formula; symmetry; theory; remark; magnetization M [Bohr magnetons per atom]
TiMoAs2; P21/m; r2SCAN; -; 0.0
KGdTe₂; R3̄m; r2SCAN; -; 0.0
CaBeSn₂As₄; I4̄; r2SCAN+rVV10; -; 0.0
Pd₁₄AlSn; P4/mmm; r2SCAN; -; 0.0
silver tetrathiotungstate; I4̄2m; r2SCAN+rVV10; -; 0.0
Si(SO4)2; C2/c; r2SCAN+rVV10; -; 0.0
CsNaZnTe₂; C2/c; r2SCAN+rVV10; -; 0.0
SrGa₃Ge; I4mm; r2SCAN+rVV10; -; 0.0
CrZrO₄; I4₁/a; r2SCAN+U; the magnetic order is undecided; 0.3
CdSnSbAs; Cc; r2SCAN+rVV10; -; 0.0
C-type gallium metaphosphate; -; r2SCAN; -; 0.0
InAl₂As₃; Cc; r2SCANh; -; 0.0
Os₂NbGa; Fm3̄m; r2SCAN; -; 0.0
BaCuScSe₃; Cmcm; r2SCAN; -; 0.0
Pt3Ge2; Cmcm; r2SCAN; -; 0.0
Ni₆O₇; P1̄; r2SCAN; the magnetic order is undecided; 0.0
CdSiBi₂; I4̄2d; r2SCAN+rVV10; -; 0.0
Ga₂As₂Te₅; C2/m; r2SCAN+rVV10; -; 0.0
Ag2InBS4; I-4; r2SCAN; -; 0.0
orthorhombic perovskite YGaO₃; -; r2SCAN; -; 0.0
scheelite-type lutetium orthoarsenate; -; r2SCAN; -; 0.0
chromium gallium carbide MAX phase; -; PBEsol; the magnetic order is undecided; 0.0
LaPdTl; P6̄2m; r2SCAN; -; 0.0
SrPrAl₃O₇; Cmm2; r2SCAN; 4f moments left out; 0.0
BaSm₂O₄; Pnma; r2SCAN; 4f moments left out; 0.0
IrGeAs; Pmn2₁; r2SCAN; -; 0.0
1:2 ordered perovskite barium magnesium tantalum oxide; -; HSE06; -; 0.0
Zr₃GeO; Cmcm; r2SCAN; -; 0.0
L21-Ni₂TiAl; -; r2SCAN; -; 0.0
CuCo₄InSe₈; F4̄3m; r2SCAN; -; 0.0
ZnSn₂Sb₃; P4̄m2; r2SCAN+rVV10; -; 0.0
MgP2; I4122; r2SCAN; -; 0.0